Simulation summary

## TiVC2 (R-3m), (10-10) surface, 3.5 Å film
SevenNet-l3i5 (machine-learned potential) results
surface energy γ: 2.59 J/m2

## PbSi$_3$GeC$_5$ (#160)
GFN1-xTB (tight binding) results
theoretical band gap E$_g$: 1.59 eV